Computed values

Fe4BaKAs4 in Cmmm, no. 65 / r2SCAN / E_f: -0.54 eV per atom